First-principles data

N12 predicts that the (10-10) surface of Cs2PbCl6 in P-3m1 (12.6 Å film) has a computed energy band gap of 1.66 eV. r²SCAN gives neutral In_{Si} in a sheet of InSiTe3 (30-atom simulation cell) a vertical distance between the top and bottom atoms of 3.923 angstrom, a mean outward displacement of first-shell atoms from the defect site of 0.222 angstrom and a maximum host-atom displacement Δr_max of 0.308 angstrom.